Task: estimate the rev-vdW-DF2 result for the surface reaction W(CH3)5_ads → W(CH3)4_ads + CH3_ads on tetragonal WSi2(112), Si termination (remark: this method puts whole depositions too far uphill).
Answer: reaction energy at infinite separation of the adsorbed species -2.16 eV

Task: estimate the HSE06-D3(BJ)//r2SCAN+rVV10 result for the reaction O-H* + RuO4 → O* and (RuO4·H)* on amorphous MoO3 with 4.1 OH per nm² (a model of molybdenum's native oxide) (1.46 nm² cell) (remark: not checked against measurements; one patch of a glass that a learned potential made).
Answer: ΔE_rxn (separated reactants → adsorbed products) 0.55 eV

Q: What does rev-vdW-DF2//r2SCAN+rVV10 give for the reaction Ru(PhEt)(Et-chd·H)* + H2 → RuH(PhEt)* + Et-chd·H2 on methylated amorphous SiO2 (a model of SiOCH), with 2.8 Si-CH3 and 1.4 OH per nm², carrying the product of O-H* + Ru(PhEt)(Et-chd) → O-Ru(PhEt)(Et-chd·H)* (simulation cell cross-section 1.45 nm²) (remark: not checked against measurements; one patch of a glass that a learned potential made; the slab may have a lower form)?
A: The ΔE_rxn (separated reactants → adsorbed products) is -0.92 eV, the reaction energy including product desorption, relative to the separated reactants is 0.34 eV and the product desorption energy is 1.26 eV.

Q: What does r2SCAN+rVV10 give for the reaction B-O + NH3 → B-NH2 + H-O of one molecule with one B-O bond in borophosphosilicate glass (Si28B6P4O75, B:P:Si = 3:2:14) (at one 1.38 Å bond of the attacked BO3 unit, selected for low transition-state energy, the leaving O bridging 1 B and 1 P at an angle of 140°) (remark: this method missed its lab check on reaction energies; the glass is a bond-switching model; other bonds change too)?
A: The energy of the product minus that of the free molecule plus the empty glass is -0.13 eV.

Task: estimate the r2SCAN+rVV10//rev-vdW-DF2 result for the reaction Ru(tmm)(CO)2* → Ru(tmm)(CO)* + CO* on Ru/Si-terminated CsCl-type RuSi(110) (tmm: trimethylenemethane) (remark: this method puts whole depositions too far uphill).
Answer: reaction energy at infinite separation of the adsorbed species -0.41 eV

Q: What does r2SCAN+rVV10//rev-vdW-DF2 give for loss of one Cl atom from adsorbed MoO2Cl2 to the surface, forming MoO2Cl* and Cl*, on Si-terminated Mo3Si(110) (remark: this method puts whole depositions too far uphill)?
A: The reaction energy at infinite separation of the adsorbed species is -0.15 eV.

Q: What does rev-vdW-DF2//r2SCAN+rVV10 give for the reaction SiHCl(g) → SiHCl* (addition to dangling bonds; the Si atom bridges the two sites) at two neighbouring rebonded atoms at a step's foot (bare Si and bare Si) on clean stepped Si(001)-2×1 with rebonded SB steps (periodic surface cell, 4.73 nm²) (remark: not checked against measurements; a structure isn't fully relaxed; its electronic state is in doubt; the steps were kept buckled, though a level form with spins is lower in some methods)?
A: The product energy referenced to the separated reactants is -3.17 eV.

Q: What does HSE06-D3(BJ)//r2SCAN+rVV10 give for the reaction O-H* + Hf(NMe2)4 → O-Hf(NMe2)3* + HNMe2 (first ligand exchange) on hydroxylated (010) surface of β-Ga2O3 with terminal and bridging OH densities of 5.8 and 5.8 nm⁻², respectively (periodic surface cell, 1.37 nm²) (remark: not checked against measurements)?
A: The reaction energy for the lowest-energy site found, between separated reactants and separated products is -2.35 eV.

Task: estimate the optB88-vdW//rev-vdW-DF2 result for the reaction CH3CHC* → CH2CHC* + H* on Ir(111) (remark: not checked against measurements).
Answer: reaction energy at infinite separation of the adsorbed species 0.11 eV

Task: estimate the optB88-vdW//rev-vdW-DF2 result for hydrogenation of the surface acac ligand to Hacac* by CH3OH*, leaving CH3O*, on Co(0001) (Hacac: acetylacetone (enol), acac: acetylacetonate) (remark: not checked against measurements).
Answer: reaction energy at infinite separation of the adsorbed species -0.10 eV

Q: What does HSE06-D3(BJ)//r2SCAN+rVV10 give for the reaction [CH3O3S]* + Hf(NMe2)4 → NMe2* + [CH3O3S]Hf(NMe2)3* (Hf(NMe2)4 = tetrakis(dimethylamido)hafnium) at a full inhibitor layer of methanesulfonic acid (bound by MeSO3H + OH* → CH3SO3* + H2O; 4.2 per nm²), less one molecule per cell, on non-crystalline HfO2 with 6.7 surface OH groups per square nanometer (simulation cell cross-section 1.19 nm²) (remark: not checked against measurements; in the adsorbed product the ligand only bridges to the surface; one patch of a glass that a learned potential made; the reference layer relaxed to a lower form)?
A: The ΔE_rxn (separated reactants → adsorbed products) is -0.63 eV.

Task: estimate the r2SCAN+rVV10//rev-vdW-DF2 result for PF* dissociation to F* and P* on the Si-terminated CoSi2(111) surface (remark: not checked against measurements).
Answer: reaction energy at infinite separation of the adsorbed species -0.68 eV

Task: estimate the optB88-vdW//rev-vdW-DF2 result for the reaction SiBr3I* → SiBr2I* + Br* on Si-terminated ZrSi2(021) (axes c < a < b) (remark: not checked against measurements).
Answer: reaction energy at infinite separation of the adsorbed species -1.58 eV

Q: What does optB88-vdW//rev-vdW-DF2 give for CCHCHCHCCH2CH2CHO* + O* → CCHCHCHCCH2CH2CO* + OH* on Rh(111) (remark: not checked against measurements)?
A: The reaction energy at infinite separation of the adsorbed species is -0.37 eV.

Task: estimate the r2SCAN+rVV10//rev-vdW-DF2 result for the reaction HCHO* → CH2* + O* on Ru(0001) (remark: not checked against measurements).
Answer: reaction energy at infinite separation of the adsorbed species -1.35 eV

Q: What does RPBE//rev-vdW-DF2 give for dissociation of adsorbed C2H4 into 2 adsorbed CH2 on Pt(111) (remark: not checked against measurements)?
A: The reaction energy at infinite separation of the adsorbed species is 0.70 eV.